DFT results

ScTi2VO6 (P1) / r2SCAN+U / energy offset ΔE to the next same-spin valence band 0.12 eV
alpha-Dy / DFT-r2SCAN / total magnetic moment μ_tot excluding 4f electrons 0.60 μB per formula unit / magnetization excluding 4f moments 0.22 T / degree of spin polarisation at the Fermi energy in per cent (4f moments omitted) -1
Ca6InGa (I4/mmm) / DFT-r2SCAN / D(E_F) 0.80 per eV per atom
NaInGe2O6 (C2/c) / DFT-r2SCAN / main component V_zz of the EFG tensor at Na 1.17 ×10²¹ V/m² / sodium electric field gradient (EFG) asymmetry parameter 0.49 / magnitude of C_Q(Na) 2.94 MHz / position of the highest-frequency peak in the sodium NQR spectrum 1.52 MHz / main component V_zz of the EFG tensor at In -2.88 ×10²¹ V/m² / indium electric field gradient (EFG) asymmetry parameter 0.34
LiMnInF6 (P4_2nm) / r2SCAN+U / m_h* (ab plane) 2.7 mₑ
Ra3CaTa2O9 (P-3m1) / r2SCAN+SOC / bandgap (r2SCAN, SOC included) 3.84 eV
BaAuTeF (P4/nmm) / r2SCAN+rVV10 / DOS effective mass m_d* of the conduction band 0.53 mₑ / conduction-band effective DOS at 300 K 9.6e+18 cm⁻³ / splitting between the lowest and second-lowest conduction bands 0.37 eV / m_h* 0.60 mₑ / hole density-of-states effective mass 2.2 mₑ / effective density of states in the valence band at 300 K 8e+19 cm⁻³
Y3PTe2 (C2/m) / r2SCAN+rVV10 (remark: metallic, and in good metals electrons carry most of the heat) / bulk-to-shear modulus ratio 1.65 / longitudinal elastic wave velocity (v_l) 4.80 km/s / speed of sound (transverse waves) 2.78 km/s / mean sound speed 3.09 km/s / Debye characteristic temperature 307 K / κ_L,min 0.64 W/(m·K)
Eu2CuS3 (Pnma) / DFT-r2SCAN / centre of gravity of the occupied S 3p states with respect to the Fermi energy -3.08 eV
La4Bi2TeSe (P2/m) / r2SCAN+rVV10 / hyperbolic bandwidth 0.00 eV / mean imaginary part of the interband dielectric function from 800 to 2500 nm 3.2
CaPt2B (P6222) / DFT-r2SCAN / wavelength at the reflectance minimum 390 nm / reflectance at the dip minimum 40 %
Zr4CuC2N (R-3m) / DFT-r2SCAN / elastic constant C11 367 GPa / elastic constant C12 91.5 GPa / elastic constant C13 123 GPa / elastic constant C33 247 GPa / elastic constant C44 115 GPa / elastic constant C14 -22.6 GPa